First-principles data

ZrHfS4 (#123) by PBE => E_f -1.3 eV atom⁻¹
NaVOSe (#25) by PBEsol => E_f -1.3 eV atom⁻¹